Calculated properties

marcasite-type MnSb2 (space group Pnnm) was studied in PBEsol, where its net magnetization equals 0.00 μ_B/atom. W₂RuC (space group P-3m1) was studied in r2SCAN, where its net magnetization equals 0.00 μ_B/atom. Within r2SCAN, Ca₂Y₃Co₅C₅ (space group P4₂/mmc) is found to have a net magnetization of 0.00 μ_B/atom. Mn2SBr2 (space group R3m) was studied in r²SCAN+rVV10, where its net magnetization equals 0.00 μ_B/atom. TiNb₃S₆ (space group P6₃22) was studied in r2SCAN, where its net magnetization equals 0.00 μ_B/atom. Within r²SCAN+rVV10, ZnGaPO (space group P3) is found to have a net magnetization of 0.00 μ_B/atom. Ag₅PO₄ (space group P31m) was studied in r²SCAN+rVV10, where its net magnetization equals 0.00 μ_B/atom. Within r2SCAN, FeNiGe (space group Cmcm) is found to have a net magnetization of 0.00 μ_B/atom. Mg3VN2Se2 (space group Pc) was studied in r²SCAN+rVV10 (remark: the magnetic order is undecided), where its net magnetization equals 0.12 μ_B/atom. Within r2SCAN, SrSn₂Se₅ (space group P2₁/m) is found to have a net magnetization of 0.00 μ_B/atom. Cu₂Ru₂O₅ (space group C2/m) was studied in r2SCAN, where its net magnetization equals 0.00 μ_B/atom. MgBe8C3N2 (space group P-3m1) was studied in r²SCAN+rVV10, where its net magnetization equals 0.00 μ_B/atom. Al₂GeSiTe₆ (space group R-3) was studied in r²SCAN+rVV10, where its net magnetization equals 0.00 μ_B/atom. Within r2SCAN, CoNi2B2 (space group C2/m) is found to have a net magnetization of 0.00 μ_B/atom. Within r²SCAN+U, Ac₂NiMnO₆ (space group R-3) is found to have a net magnetization of 0.50 μ_B/atom. Within r2SCAN, Na₂GaBO₄ (space group P-1) is found to have a net magnetization of 0.00 μ_B/atom. Ag3RhHfO5 (space group Cmcm) was studied in r2SCAN (remark: the magnetic order is undecided), where its net magnetization equals 0.00 μ_B/atom. Within r²SCAN+rVV10, orthorhombic germanium monosulfide (space group Pnma) is found to have a net magnetization of 0.00 μ_B/atom. Within r2SCAN, Fe₇Co₈In (space group Pm-3m) is found to have a net magnetization of 2.16 μ_B/atom. Within r2SCAN, YNi₂Au₃ (space group P6/mmm) is found to have a net magnetization of 0.00 μ_B/atom. Ti₂Cr₂AlC₃ (space group P6₃/mmc) was studied in PBEsol, where its net magnetization equals 0.00 μ_B/atom. Within r²SCAN+U, NaMnO2 (space group Pmmn) is found to have a net magnetization of 0.00 μ_B/atom. LaNiB (space group Pbam) was studied in r2SCAN, where its net magnetization equals 0.00 μ_B/atom. BiVO4 (space group Cmce) was studied in r2SCAN, where its net magnetization equals 0.00 μ_B/atom. Within r2SCAN, Mn19Pb4As10 (space group P-3m1) is found to have a net magnetization of 0.00 μ_B/atom. TiTa2N3 (space group R-3m) was studied in r2SCAN, where its net magnetization equals 0.00 μ_B/atom. SrCuS₂O₆ (space group P-1) was studied in HSE06, where its net magnetization equals 0.00 μ_B/atom. Within r²SCAN+rVV10, SrHo2O4 (space group Pnma) (remark: 4f moments left out) is found to have a net magnetization of 0.00 μ_B/atom. Mg2Mn3O8 (space group R-3m) was studied in HSE06 (remark: the magnetic order is undecided), where its net magnetization equals 0.00 μ_B/atom. Zn₃Ti₂N₄ (space group P-4m2) was studied in r2SCAN, where its net magnetization equals 0.00 μ_B/atom. Within r²SCAN+rVV10, BaSn₂Sb₂ (space group R-3m) is found to have a net magnetization of 0.00 μ_B/atom. Within r²SCAN+D4, alpha-Bi₅O₇I is found to have a net magnetization of 0.00 μ_B/atom.